Computed values

| Formula | Case | Method | Remark | Result |
|---|---|---|---|---|
| a-In–Ga–Zn–O with cation ratio In:Ga:Zn = 1:3:6 | Ga atom (bonded to 4 O at 1.81 to 1.90 Å), quenched sample no. 5, free of defects | r2SCAN with semicore states | such values missed their lab check; a learned potential made the glass | ⁷¹Ga quadrupolar coupling constant C_Q -11.5 MHz |
| glassy Ga$_2$O$_3$ | Ga atom (bonded to 5 O; to 4 O without the defect; 3.41 Å from the defect) at an O vacancy (charge +2; the missing O was bonded to 3 Ga; nearest metals Ga at 1.8 Å, Ga at 2.1 Å, Ga at 2.4 Å, Ga at 2.8 Å and Ga at 3.3 Å) | LAK on r2SCAN geometries | such values missed their lab check; a learned potential made the glass; the structure isn't a minimum in HSE06; includes a lasting rearrangement of the glass | ⁷¹Ga quadrupolar coupling constant C_Q -18.4 MHz |
| amorphous In-Ga-Zn oxide (In:Ga:Zn = 1:2:1) | Ga atom (bonded to 4 O; to 5 O without the defect; 2.20 Å from the defect) at an O vacancy holding one H (charge +1; as H on metal; the missing O was bonded to 1 In and 2 Ga; nearest metals Ga at 1.8 Å, Ga at 2.2 Å, In at 3.3 Å, In at 3.4 Å and Ga at 3.5 Å) | HSE06 on r2SCAN geometries | such values missed their lab check; a learned potential made the glass | ⁷¹Ga quadrupolar coupling constant C_Q 39.6 MHz |
| amorphous In-Ga-O with In:Ga = 1:2 | Ga atom (bonded to 4 O; 2.37 Å from the defect) at interstitial H (charge -1; as a hydroxyl; nearest metals Ga at 2.4 Å, In at 2.6 Å, Ga at 2.7 Å, Ga at 2.8 Å and Ga at 3.1 Å) | r²SCAN | such values missed their lab check; a learned potential made the glass; metals trap two of the electrons, and in HSE06 such forms are almost never as stable as charge +1; includes a lasting rearrangement of the glass | ⁷¹Ga quadrupolar coupling constant C_Q -29.0 MHz; quadrupolar asymmetry parameter η$_Q$ 0.26 |
| amorphous Ga-Zn-O with Ga:Zn = 5:1 | Ga atom (bonded to 4 O; 3.43 Å from the defect) at an O vacancy holding two H (charge +2; as one H on metal and a hydroxyl; the missing O was bonded to 3 Ga; nearest metals Ga at 1.8 Å, Ga at 1.8 Å, Ga at 2.5 Å, Ga at 3.3 Å and Ga at 3.4 Å) | r²SCAN | such values missed their lab check; a learned potential made the glass; the sign means little, as η is near 1 | ⁷¹Ga quadrupolar coupling constant C_Q 16.6 MHz; quadrupolar asymmetry parameter η$_Q$ 0.97 |
| amorphous In-Ga-O with In:Ga = 1:5 | Ga atom (bonded to 4 O at 1.81 to 1.90 Å) (the higher in coupling of 2 such), quenched sample no. 3, free of defects | r2SCAN with semicore states | such values missed their lab check; a learned potential made the glass; the sign means little, as η is near 1 | ⁷¹Ga quadrupolar coupling constant C_Q -18.7 MHz |
| amorphous Ga-Zn-O with Ga:Zn = 2:1 | Ga atom (neighbours O at 1.86, 1.90, 1.95 and 2.27 Å; H at 1.55 Å; nearest metal Ga at 2.86 Å; 1.55 Å from the defect) at an O vacancy holding one H (charge +1; as H on metal; the missing O was bonded to 2 Ga and 1 Zn; nearest metals Ga at 1.7 Å, Zn at 3.0 Å, Ga at 3.0 Å, Ga at 3.2 Å and Ga at 3.5 Å) | LAK on r2SCAN geometries | such values missed their lab check; a learned potential made the glass; includes a lasting rearrangement of the glass | ⁷¹Ga quadrupolar coupling constant C_Q -28.4 MHz; quadrupolar asymmetry parameter η$_Q$ 0.22 |
| a-In–Ga–Zn–O with cation ratio In:Ga:Zn = 1:4:1 | Ga atom (bonded to 4 O at 1.83 to 1.95 Å) (the highest in coupling of 3 such), quenched sample no. 7, free of defects | LAK on r2SCAN geometries | such values missed their lab check; a learned potential made the glass | ⁷¹Ga quadrupolar coupling constant C_Q 22.0 MHz |
| amorphous In-Ga-O with In:Ga = 3:1 | Ga atom (bonded to 4 O; 3.50 Å from the defect) at interstitial H (charge -1; as a hydroxyl; nearest metals Ga at 2.3 Å, In at 2.6 Å, In at 2.8 Å, Ga at 3.0 Å and In at 3.3 Å) | LAK on r2SCAN geometries | such values missed their lab check; a learned potential made the glass; the structure isn't a minimum in HSE06; it may ionize in a larger cell; metals trap two of the electrons, and in HSE06 such forms are almost never as stable as charge +1; includes a lasting rearrangement of the glass | ⁷¹Ga quadrupolar coupling constant C_Q -11.4 MHz |
| amorphous Ga-Zn-O with Ga:Zn = 1:1 | Ga atom (bonded to 4 O; 3.71 Å from the defect) at interstitial H (charge +1; as a hydroxyl; nearest metals Ga at 2.4 Å, Zn at 2.7 Å, Ga at 2.8 Å, Zn at 2.8 Å and Ga at 3.4 Å) | HSE06 on r2SCAN geometries | such values missed their lab check; a learned potential made the glass | ⁷¹Ga quadrupolar coupling constant C_Q -18.2 MHz |
| amorphous In-Ga oxide (In:Ga = 1:1) | Ga atom (bonded to 5 O; 3.14 Å from the defect) at an O vacancy (charge +2; the missing O was bonded to 3 In and 1 Ga; nearest metals In at 2.4 Å, In at 2.4 Å, Ga at 2.5 Å, In at 2.6 Å and Ga at 3.1 Å) | r²SCAN | such values missed their lab check; a learned potential made the glass; includes a lasting rearrangement of the glass | ⁷¹Ga quadrupolar coupling constant C_Q -14.4 MHz; quadrupolar asymmetry parameter η$_Q$ 0.87 |
| a-In–Ga–Zn–O with cation ratio In:Ga:Zn = 3:1:1 | Ga atom (bonded to 5 O; 2.43 Å from the defect) at interstitial H (charge -1; as a hydroxyl; nearest metals Ga at 2.4 Å, In at 2.5 Å, In at 2.6 Å, Ga at 2.9 Å and In at 3.1 Å) | HSE06 on r2SCAN geometries | such values missed their lab check; a learned potential made the glass; it may ionize in a larger cell; metals trap two of the electrons, and in HSE06 such forms are almost never as stable as charge +1; includes a lasting rearrangement of the glass | ⁷¹Ga quadrupolar coupling constant C_Q 13.8 MHz |
| a-In–Ga–Zn–O with cation ratio In:Ga:Zn = 2:3:1 | Ga atom (neighbours O at 1.88, 1.96, 1.97 and 1.98 Å; H at 1.66 Å; nearest metal Zn at 2.91 Å; 1.66 Å from the defect) at an O vacancy holding one H (charge +1; as H on metal; the missing O was bonded to 1 In, 2 Ga and 1 Zn; nearest metals Ga at 2.0 Å, Zn at 2.1 Å, In at 2.3 Å, Ga at 2.4 Å and Ga at 3.4 Å) | HSE06 on r2SCAN geometries | such values missed their lab check; a learned potential made the glass; includes a lasting rearrangement of the glass | ⁷¹Ga quadrupolar coupling constant C_Q 20.7 MHz; quadrupolar asymmetry parameter η$_Q$ 0.74 |
| amorphous In-Ga-Zn oxide (In:Ga:Zn = 3:2:1) | Ga atom (bonded to 4 O; 3.26 Å from the defect) at an O vacancy with two H 2.1 and 4.1 Å away (charge +2; as one H on metal and a hydroxyl; the missing O was bonded to 1 In and 2 Ga; the metals nearest to the vacant site are Ga at 2.4 Å, In at 2.5 Å, Ga at 2.6 Å, In at 3.2 Å and In at 3.3 Å) | HSE06 on r2SCAN geometries | such values missed their lab check; a learned potential made the glass | ⁷¹Ga quadrupolar coupling constant C_Q -16.6 MHz |
| a-In–Ga–Zn–O with cation ratio In:Ga:Zn = 4:1:1 | Ga atom (bonded to 4 O at 1.82 to 1.87 Å) (the highest in coupling of 3 such), quenched sample no. 5, free of defects | LAK on r2SCAN geometries | such values missed their lab check; a learned potential made the glass; the sign means little, as η is near 1 | ⁷¹Ga quadrupolar coupling constant C_Q 11.0 MHz |
| amorphous Ga-Zn-O with Ga:Zn = 1:2 | Ga atom (bonded to 4 O; 3.63 Å from the defect) at interstitial H (charge -1; as H on metal; nearest metals Zn at 1.6 Å, Zn at 1.7 Å, Zn at 2.9 Å, Zn at 3.1 Å and Ga at 3.2 Å) | LAK on r2SCAN geometries | such values missed their lab check; a learned potential made the glass; usually not the lowest form at this charge | ⁷¹Ga quadrupolar coupling constant C_Q 5.6 MHz |